Calculated properties

amine-functionalized monoclinic HfO2(001) bearing 3.8 bridging NH2 and 3.8 bridging OH groups per square nanometer, F atom (bonded to 2 Hf of the surface) of reacted MoF6 (split into F5Mo (on O) and F (on Hf)), adsorbed at an areal density of 0.95/nm² by HSE06 ΔSCF on r²SCAN+rVV10 geometries (remark: not checked against measurements; the surface is metastable, as it has a lower form; other products may be lower) → F 1s BE shift (reference: F attached to Mo in MoF6 vapor) -3.78 eV